L12 AlPt₃, biaxially strained by -0.8% in the (110) plane
functional: LDA
minimum optical phonon frequency ω_min at the Γ point (imaginary modes negative): 105.8 cm-1

Cu₂LiSi (space group Fm3̄m)
functional: HSE06
minimum optical phonon frequency ω_min at the Γ point (imaginary modes negative): 132.0 cm-1

inverse Heusler CoFe₂Si (space group F4̄3m), biaxially strained by +1.5% in the (001) plane
functional: HISS
remark: doubtful: the run may have ended in a false, metastable or unconverged electronic or spin state
minimum optical phonon frequency ω_min at the Γ point (imaginary modes negative): -525.3 cm-1

In2Ga4N3Sb3 (space group P3m1)
functional: r2SCAN
minimum optical phonon frequency ω_min at the Γ point (imaginary modes negative): 27.02 cm-1

Hf₂RuTi₂ (space group R3̄m), at the lattice parameters of Ti₂Nb₂Ru
functional: HSE06
minimum optical phonon frequency ω_min at the Γ point (imaginary modes negative): 116.6 cm-1

Sn₂Te₆Ti (space group P3̄1m)
functional: HSE06+D3(BJ)
minimum optical phonon frequency ω_min at the Γ point (imaginary modes negative): 27.46 cm-1

Ar (space group Pm-3n), at 6 GPa
functional: HSE06+D3
remark: doubtful: two programs disagree under rVV10
minimum optical phonon frequency ω_min at the Γ point (imaginary modes negative): 66.86 cm-1

Be₂Se₃Zn (space group Cc)
functional: PBEsol
minimum optical phonon frequency ω_min at the Γ point (imaginary modes negative): 73.70 cm-1
direction-averaged optical dielectric constant: 6.528
isotropically averaged refractive index n(λ → ∞): 2.555

AgCuGa₂STe₃ (space group Cm), biaxially strained by -1.5% in the (001) plane
functional: PBEsol
minimum optical phonon frequency ω_min at the Γ point (imaginary modes negative): 39.97 cm-1

MgScZr (space group P3m1)
functional: HSE12
minimum optical phonon frequency ω_min at the Γ point (imaginary modes negative): 101.5 cm-1

Cs2TiF6 (space group P-3m1)
functional: r2SCAN
minimum optical phonon frequency ω_min at the Γ point (imaginary modes negative): 58.50 cm-1
Tr(κL)/3 at 300 K: 0.978 W m⁻¹ K⁻¹
lattice thermal conductivity perpendicular to the c axis at 300 K: 1.080 W m⁻¹ K⁻¹
lattice contribution to the c-axis thermal conductivity at 300 K: 0.772 W m⁻¹ K⁻¹
direction-averaged lattice contribution to the thermal conductivity at 300 K with every element isotopically pure: 0.979 W m⁻¹ K⁻¹

open-framework Si (Si24) (space group Cmcm), +1% biaxial strain in the (010) plane
functional: PBEsol
minimum optical phonon frequency ω_min at the Γ point (imaginary modes negative): 57.51 cm-1

GeNbTa (space group Fmmm), uniaxial strain ∥ [001]: -2%
functional: r2SCAN
minimum optical phonon frequency ω_min at the Γ point (imaginary modes negative): 63.41 cm-1

CuGaHg₂S₄ (space group I4̄)
functional: PET-OMAD-S (machine-learned potential)
minimum optical phonon frequency ω_min at the Γ point (imaginary modes negative): 35.38 cm-1

GeO₆SiSn (space group P312), biaxially strained by -4.5% in the (0001) plane
functional: SevenNet-l3i5 (machine-learned potential)
minimum optical phonon frequency ω_min at the Γ point (imaginary modes negative): 228.8 cm-1

InPd (space group Pm3̄m), uniaxial strain ∥ [110]: -1.6%
functional: LDA
minimum optical phonon frequency ω_min at the Γ point (imaginary modes negative): 142.0 cm-1

Ba₂Ga₃Si (space group P6/mmm), biaxially strained by -3% in the (112̄0) plane
functional: PET-OMat-S (machine-learned potential)
minimum optical phonon frequency ω_min at the Γ point (imaginary modes negative): 62.26 cm-1

Ag₂AuIn (space group P4mm)
functional: MACE-MPA-0 (machine-learned potential)
minimum optical phonon frequency ω_min at the Γ point (imaginary modes negative): 63.09 cm-1

At₃Ga₂ (space group I4₁/amd), biaxially strained by +0.75% in the (110) plane
functional: LDA
minimum optical phonon frequency ω_min at the Γ point (imaginary modes negative): -40.09 cm-1

AuBi₃Co (space group P2₁/m), +2% equibiaxial strain in (001), other strain components zero
functional: PBEsol
minimum optical phonon frequency ω_min at the Γ point (imaginary modes negative): 29.71 cm-1

MoNi3Al2 (space group P4/mmm)
functional: BEEF-vdW
minimum optical phonon frequency ω_min at the Γ point (imaginary modes negative): 126.3 cm-1

Li2TlPO4 (space group I-42m), -1.5% uniaxial strain along [100], other dimensions held
functional: PBEsol
minimum optical phonon frequency ω_min at the Γ point (imaginary modes negative): 66.54 cm-1

IrMo₃ (space group Pm3̄n), under 5 GPa pressure
functional: r2SCAN
minimum optical phonon frequency ω_min at the Γ point (imaginary modes negative): 89.15 cm-1

CaCs₂F₂H₂ (space group I4/mmm)
functional: PBEsol
minimum optical phonon frequency ω_min at the Γ point (imaginary modes negative): 50.98 cm-1
direction-averaged optical dielectric constant: 2.898
isotropically averaged refractive index n(λ → ∞): 1.702
optical anisotropy Δn (ne − no): -0.014